Simulation summary

[LAK with a full core hole on r2SCAN geometries] amorphous InGaZnO4 generated with a cooling rate of 270 K/ps, O atom (neighbours Ga at 1.86 Å (which has 4 O), Zn at 1.96 Å (4 O), In at 2.31 Å (6 O), In at 2.35 Å (5 O)), defect-free, quenched sample 3, 1 eV broadening, energy scale calibrated to ZnO's measured peak (remark: such values missed their lab check; a learned potential made the glass): E_onset (O K-edge, σ = 0.25 Mb) = 532.20 eV, centroid energy of the O K-edge absorption spectrum between 528 and 548 eV = 538.27 eV, O K-edge NEXAFS peak position (1st of 3) = 535.5 eV, O K-edge absorption peak energy (2nd of 3 peaks) = 541.7 eV, O K-edge photoabsorption peak location (no. 3 of 3) = 546.0 eV